Formula	Case	Theory	Remark	Result
heavily calcium-doped InAs (F-43m, 1.1×10²¹ dopant atoms/cm³ on 6.25% of the indium sites)	neutral dopants in a periodic supercell, lattice constants fixed at the undoped r2SCAN+rVV10 values, without SOC	TASK on r2SCAN geometries	not checked against measurements	Fermi level below the valence band edge (undoped host with as many holes in jellium) 0.290 eV
As-substituted ZnTe (F-43m, 3.12% As occupancy on the Te site, 5.6×10²⁰ cm⁻³)	neutral dopants in a periodic supercell, lattice constants fixed at the undoped r2SCAN+rVV10 values, without SOC	TASK on r2SCAN geometries	not checked against measurements	Fermi level below the valence band edge 0.156 eV; Fermi level below the conduction band edge 2.726 eV
Be-substituted AlP (F-43m, 3.12% Be occupancy on the Al site, 7.6×10²⁰ cm⁻³)	periodic neutral impurities, r2SCAN lattice of the undoped host, spin-orbit coupling neglected	TASK on r2SCAN geometries	not checked against measurements	Fermi level below the valence band edge (undoped host with as many holes in jellium) 0.132 eV
Sb-substituted CdTe (F-43m, 3.12% Sb occupancy on the Te site, 4.5×10²⁰ cm⁻³)	neutral dopants in a periodic supercell, lattice constants fixed at the undoped r2SCAN+rVV10 values, without SOC	LAK on r2SCAN geometries	not checked against measurements	Fermi level below the valence band edge 0.093 eV; Fermi level below the conduction band edge 1.404 eV
heavily zinc-doped BAs (F-43m, 2.3×10²¹ dopant atoms/cm³ on 6.25% of the boron sites)	periodic neutral impurities, r2SCAN lattice of the undoped host, spin-orbit coupling neglected	LAK on r2SCAN geometries	not checked against measurements	Fermi level below the valence band edge (undoped host with as many holes in rigid bands) 0.590 eV; density of states at the Fermi level (undoped host with as many holes in rigid bands) 6.5e+21 per eV per cm³
2H-MoS2 (P63/mmc) with V on 3.12% of the Mo sites (5.8×10²⁰ cm⁻³)	bulk layered crystal, periodic array of neutral dopants, at the undoped r2SCAN+rVV10 lattice, no spin-orbit coupling	TASK on r2SCAN+rVV10 geometries	not checked against measurements	Fermi level below the valence band edge 0.301 eV; Fermi level below the conduction band edge 1.477 eV
Mg-substituted AlP (F-43m, 1.56% Mg occupancy on the Al site, 3.8×10²⁰ cm⁻³)	periodic neutral impurities, r2SCAN lattice of the undoped host, spin-orbit coupling neglected	r2SCAN meta-GGA	not checked against measurements	Fermi level below the valence band edge (undoped host with as many holes in rigid bands) 0.080 eV; density of states at the Fermi level (undoped host with as many holes in rigid bands) 6.9e+21 per eV per cm³
heavily carbon-doped AlP (F-43m, 1.5×10²¹ dopant atoms/cm³ on 6.25% of the phosphorus sites)	periodic neutral impurities, r2SCAN lattice of the undoped host, spin-orbit coupling neglected	LAK on r2SCAN geometries	not checked against measurements	Fermi level below the valence band edge (undoped host with as many holes in jellium) 0.205 eV
2H-WS2 (P63/mmc) with N on 1% of the S sites (3.7×10²⁰ cm⁻³)	bulk layered crystal, periodic array of neutral dopants, at the undoped r2SCAN+rVV10 lattice, no spin-orbit coupling	LAK on r2SCAN+rVV10 geometries	not checked against measurements	Fermi level below the valence band edge (undoped host with as many holes in rigid bands) 0.277 eV; density of states at the Fermi level (undoped host with as many holes in rigid bands) 2.1e+21 per eV per cm³
Ge:Be (Fd-3m, [Be] = 3.4×10²⁰ cm⁻³, 0.781% of Ge sites)	neutral dopants in a periodic supercell, undoped r2SCAN lattice parameters, without SOC, CBM taken at L	TASK on r2SCAN geometries	not checked against measurements	Fermi level below the valence band edge 0.345 eV; Fermi level below the conduction band edge 1.086 eV
heavily magnesium-doped GaP (F-43m, 1.5×10²¹ dopant atoms/cm³ on 6.25% of the gallium sites)	periodic neutral impurities, r2SCAN lattice of the undoped host, spin-orbit coupling neglected	LAK on r2SCAN geometries	not checked against measurements	Fermi level below the valence band edge (undoped host with as many holes in rigid bands) 0.324 eV; density of states at the Fermi level (undoped host with as many holes in rigid bands) 7.6e+21 per eV per cm³
Sn-substituted InSb (F-43m, 3.12% Sn occupancy on the Sb site, 4.5×10²⁰ cm⁻³)	neutral dopants in a periodic supercell, lattice constants fixed at the undoped r2SCAN+rVV10 values, without SOC	TASK on r2SCAN geometries	not checked against measurements	Fermi level below the valence band edge (undoped host with as many holes in jellium) 0.210 eV
heavily mercury-doped InP (F-43m, 1.2×10²¹ dopant atoms/cm³ on 6.25% of the indium sites)	neutral dopants in a periodic supercell, lattice constants fixed at the undoped r2SCAN+rVV10 values, without SOC	LAK on r2SCAN geometries	not checked against measurements	Fermi level below the valence band edge 0.220 eV; Fermi level below the conduction band edge 1.666 eV
InAlP2:Mg (P-4m2, [Mg] = 3.4×10²⁰ cm⁻³, 3.12% of In sites)	periodically doped ordered alloy, neutral impurities, r2SCAN cell parameters from before doping, excluding SOC	r2SCAN meta-GGA	not checked against measurements	Fermi level below the valence band edge (undoped host with as many holes in jellium) 0.151 eV
SiGe (F-43m) with V on 1.56% of the Ge sites (3.7×10²⁰ cm⁻³)	ordered alloy, periodic array of neutral dopants, at the undoped r2SCAN lattice, no spin-orbit coupling	r2SCAN meta-GGA	not checked against measurements	Fermi level below the valence band edge (undoped host with as many holes in rigid bands) 0.190 eV; density of states at the Fermi level (undoped host with as many holes in rigid bands) 3e+21 per eV per cm³
heavily zinc-doped AlP (F-43m, 1.5×10²¹ dopant atoms/cm³ on 6.25% of the aluminum sites)	periodic neutral impurities, r2SCAN lattice of the undoped host, spin-orbit coupling neglected	HSE06 on r2SCAN geometries	not checked against measurements	Fermi level below the valence band edge (undoped host with as many holes in jellium) 0.219 eV
heavily phosphorus-doped ZnSe (F-43m, 1.4×10²¹ dopant atoms/cm³ on 6.25% of the selenium sites)	periodic neutral impurities, r2SCAN lattice of the undoped host, spin-orbit coupling neglected	LAK on r2SCAN geometries	not checked against measurements	Fermi level below the valence band edge (undoped host with as many holes in rigid bands) 0.220 eV; density of states at the Fermi level (undoped host with as many holes in rigid bands) 9.7e+21 per eV per cm³
InAlP2 (P-4m2) with Be on 12.5% of the In sites (1.4×10²¹ cm⁻³)	ordered alloy, periodic array of neutral dopants, at the undoped r2SCAN lattice, no spin-orbit coupling	LAK on r2SCAN geometries	not checked against measurements	Fermi level below the valence band edge 0.266 eV; Fermi level below the conduction band edge 2.603 eV
CdTe (F-43m) with Na on 3.12% of the Cd sites (4.5×10²⁰ cm⁻³)	periodic array of neutral dopants, at the undoped r2SCAN+rVV10 lattice, no spin-orbit coupling	LAK on r2SCAN geometries	not checked against measurements	Fermi level below the valence band edge (undoped host with as many holes in rigid bands) 0.126 eV; density of states at the Fermi level (undoped host with as many holes in rigid bands) 5.5e+21 per eV per cm³
heavily sodium-doped ZnTe (F-43m, 1.1×10²¹ dopant atoms/cm³ on 6.25% of the zinc sites)	neutral dopants in a periodic supercell, lattice constants fixed at the undoped r2SCAN+rVV10 values, without SOC	LAK on r2SCAN geometries	not checked against measurements	Fermi level below the valence band edge 0.215 eV; Fermi level below the conduction band edge 2.369 eV
InP (F-43m) with Hg on 1.56% of the In sites (3.1×10²⁰ cm⁻³)	periodic array of neutral dopants, at the undoped r2SCAN+rVV10 lattice, no spin-orbit coupling	TASK on r2SCAN geometries	not checked against measurements	Fermi level below the valence band edge (undoped host with as many holes in jellium) 0.116 eV
heavily nitrogen-doped ZnSe (F-43m, 1.4×10²¹ dopant atoms/cm³ on 6.25% of the selenium sites)	periodic neutral impurities, r2SCAN lattice of the undoped host, spin-orbit coupling neglected	TASK on r2SCAN geometries	not checked against measurements	Fermi level below the valence band edge (undoped host with as many holes in rigid bands) 0.228 eV; density of states at the Fermi level (undoped host with as many holes in rigid bands) 9.3e+21 per eV per cm³
AlSb (F-43m) with Si on 3.12% of the Sb sites (5.4×10²⁰ cm⁻³)	periodic array of neutral dopants, at the undoped r2SCAN+rVV10 lattice, no spin-orbit coupling	TASK on r2SCAN geometries	not checked against measurements	Fermi level below the valence band edge 0.177 eV; Fermi level below the conduction band edge 2.222 eV
P-doped γ-InSe (space group R3m), 3.12% P on the Se sublattice, 5.3×10²⁰ cm⁻³	bulk, neutral dopants in a periodic supercell, site with 3 In neighbors below the layer midplane (along z), pristine r2SCAN+rVV10 lattice constants, 3m site symmetry, SOC neglected	r2SCAN on r2SCAN+rVV10 geometries	not checked against measurements; another form is close in energy, and other methods may prefer it	Fermi level below the valence band edge (undoped host with as many holes in jellium) 0.311 eV